{"compound": "Mn replacing Ni at the (111) twin boundary in NiSi with the MnP structure", "system": "solute swapped for a Ni atom 2.5 Å from the plane of the boundary, one per 1.14 nm² of boundary area", "method": "r²SCAN", "remark": "not checked against measurements", "segregation energy from a substitutional site in bulk NiSi (negative if bound) [eV]": -0.02}